Computed values

Compound, Case, Functional, Remark, Result
dimerized Si(100)-(2×1) with one NH2 at the same end of every dimer in the row and one H at the opposite end, "etch step (*Si)2(*SiH)Si(NH2) + HF(g) → (*Si)2SiF(NH2) + *SiH2 (HF breaking the Si-Si dimer bond), A_cell = 1.18 nm²", HSE06-D3(BJ)//r²SCAN+rVV10, "its k-points omit Γ, so the gap may be too wide", "calculated gap of the thin slab with its surface states (before the step) 1.96 eV; highest occupied level of the slab (before the step, relative to vacuum) -4.82 eV; lowest unoccupied level of the slab (before the step, relative to vacuum) -2.86 eV; calculated gap of the thin slab with its surface states (at the transition state) 2.05 eV; calculated gap of the thin slab with its surface states (with the products adsorbed) 2.05 eV"
amorphous SiO2 with a surface Si-CH3 density of 4.1 nm⁻², "etch step (*O)2Si(CH3)2 + HCl(g) → (*O)2SiCl(CH3) + CH4(g) (HCl replacing CH3), Si center, neighbors before reaction O (1.64 Å), O (1.65 Å), C (1.84 Å) and C (1.85 Å), scission of the 1.84 Å bond, 1.45 nm² cell", HSE06-D3(BJ)//r²SCAN+rVV10, one patch of a glass that a learned potential made; one site of one small amorphous model, "calculated gap of the thin slab with its surface states (before the step) 6.96 eV; highest occupied level of the slab (before the step, relative to vacuum) -7.94 eV; lowest unoccupied level of the slab (before the step, relative to vacuum) -0.98 eV; calculated gap of the thin slab with its surface states (at the transition state) 5.61 eV"
β-Si3N4(10-10) with 4.5 NH2 and 4.5 NH per nm², "etch step (*N)3Si(NH2) + H2O(g) → (*N)2Si(NH2)(OH) + *NH (H2O breaking the Si-N back bond), 1.32 nm² cell", HSE06-D3(BJ)//r²SCAN+rVV10, -, "calculated gap of the thin slab with its surface states (before the step) 4.67 eV; highest occupied level of the slab (before the step, relative to vacuum) -5.52 eV; lowest unoccupied level of the slab (before the step, relative to vacuum) -0.85 eV"
H/Ge(110) at a coverage of one H on every top-layer Ge atom, "etch step (*Ge)(*GeH)2GeF + HF(g) + NH3(g) → (*Ge)(*GeH)GeF2 + *GeH2 + NH3(g) (HF breaking the Ge-Ge chain bond, with NH3 as the proton's relay), A_cell = 1.36 nm²", HSE06-D3(BJ)//r²SCAN+rVV10, "its k-points omit Γ, so the gap may be too wide", "calculated gap of the thin slab with its surface states (before the step) 2.48 eV; highest occupied level of the slab (before the step, relative to vacuum) -5.36 eV; lowest unoccupied level of the slab (before the step, relative to vacuum) -2.88 eV; calculated gap of the thin slab with its surface states (at the transition state) 2.21 eV; calculated gap of the thin slab with its surface states (after the step, with any gaseous product gone) 2.41 eV; highest occupied level of the slab (after the step, with any gaseous product gone, relative to vacuum) -5.45 eV"